DFT results

Compound; Space group; Case; Method; Remark; Result
hexagonal PtGa; P63/mmc, #194; -; DFT (r2SCAN); -; "shear modulus 34 GPa; Young's modulus 96 GPa"
monoclinic CoNiSi2; P21/m, #11; -; DFT (r2SCAN); -; "energy above competing phases 30 meV/atom; states at Fermi level 0.33 per eV per atom"
monoclinic In2GaN3; Cc, #9; -; DFT (r2SCAN); -; "shear modulus 70 GPa; Young's modulus 182 GPa"
tetragonal ordered Hf0.8Zr0.2C; I4/m, #87; H interstitial; DFT (r2SCAN); -; "binding energy of one added H atom -0.74 eV; volume that one added H atom takes up 2.9 Å³; change of the cell's net moment with one H atom added 0.00 μB"
tetragonal Ba2Gd2W6Si6C3I; P4/mmm, #123; -; DFT (r2SCAN); the magnetic order is undecided; "largest atomic moment 6.96 μB; magnetisation 0.41 T; size of the spin polarisation at Fermi level 0.00 %; lead of parallel spins over the best other order 0.0 meV per magnetic atom"
In2Al3P5; Cmc21; -; DFT (r2SCAN); -; magnetic moment 0.00 μB/atom
triclinic Ni8OSe15; P1, #1; -; hybrid DFT (HSE06); -; calculated band gap 1.17 eV
GaHf3N2; P63/mmc; -; DFT (r2SCAN); -; "density 12.44 g/cm³; energy above competing phases 52 meV/atom; cohesive energy 6.68 eV/atom; states at Fermi level 0.36 per eV per atom"
hexagonal Ba3SnO; P63/mmc, #194; -; hybrid DFT (HSE06); -; "calculated least direct gap 0.55 eV; calculated band gap with spin-orbit coupling 0.38 eV"
Ag3NbS4; P-43m; -; r2SCAN+rVV10; -; "density 4.21 g/cm³; energy above competing phases 41 meV/atom; cohesive energy 4.08 eV/atom"
(211)-oriented cubic SnMoO4 surface; P213, #198; -; DFT (r2SCAN); -; surface energy 0.28 J/m2
Cs3Zr7BCl20; R-3c; -; hybrid DFT (HSE06); -; calculated least direct gap 1.94 eV
KNa3Li2Sb2; R-3m; -; r2SCAN+rVV10; -; volume 24.0 Å³/atom
FeB2; P63/mmc; -; DFT (r2SCAN); -; "largest atomic moment 0.90 μB; magnetisation 0.00 T; size of the spin polarisation at Fermi level 0.00 %; lead of parallel spins over the best other order -24 meV per magnetic atom"
(310)-oriented cubic Sc2InS4 surface; Fd-3m, #227; -; DFT (r2SCAN); -; surface energy 0.47 J/m2
trigonal MgPtMoO6; P312, #149; -; DFT (r2SCAN); -; formation energy -1.73 eV/atom
Ba2ZnPoO6; Fm-3m; -; hybrid DFT (HSE06); -; calculated least direct gap 0.73 eV
(111)-oriented C54 TiGe2 surface; -; -; DFT-PBEsol; -; work function 4.41 eV
Sr24RuSi8O7; P-1; -; r2SCAN+rVV10; -; bulk modulus 46 GPa
monoclinic Mg3Zn12GeF32; C2, #5; -; hybrid DFT (HSE06); -; calculated band gap with spin-orbit coupling 4.71 eV
(101)-oriented orthorhombic Ca2VO4 surface; Pbam, #55; -; DFT (r2SCAN); -; surface energy 0.79 J/m2
Y6Zr21C26; Fm-3m; -; DFT-PBEsol; -; "density 6.41 g/cm³; energy above competing phases 60 meV/atom; states at Fermi level 0.24 per eV per atom"
orthorhombic LiBaYS3; Cmcm, #63; -; DFT (r2SCAN); -; "density 3.84 g/cm³; energy above competing phases -23 meV/atom; cohesive energy 5.02 eV/atom"
chalcopyrite ZnGeSb2; I-42d; -; HSEsol; -; "calculated least direct gap 0.61 eV; density 5.71 g/cm³; energy above competing phases 18 meV/atom"
Eu3Pt2; R-3; (10-11) surface; RPBE; -; adsorption energy of whole N2 in RPBE -0.35 eV
monoclinic Pb3ZrTi2O12; P2/c, #13; -; a fit to the RPA's screening (on r2SCAN's bands); -; inverse range of the screening 1.39 Å⁻¹
trigonal Li3AlO2; P-3m1, #164; -; DFT (r2SCAN); -; bulk modulus 64 GPa
monoclinic Mg2Zn7Sn2TeO16; C2, #5; -; hybrid DFT (HSE06); -; volume 11.4 Å³/atom
(010)-oriented orthorhombic BaAg2SiO4 surface; I222, #23; -; DFT (r2SCAN); with the H2O split; adsorption energy of H2O -0.94 eV
Ti2BN; P63/mmc; -; DFT (r2SCAN); -; "density 4.91 g/cm³; energy above competing phases 35 meV/atom; cohesive energy 6.52 eV/atom; states at Fermi level 0.25 per eV per atom"
tetragonal Pd3Pb3Bi4; P4/m, #83; slab: large; DFT (r2SCAN); −0.87 eV on another face; adsorption energy of CO by r2SCAN -1.48 eV
tetragonal WMo2O6; P42/mnm, #136; -; r2SCAN+U+rVV10; -; volume 11.8 Å³/atom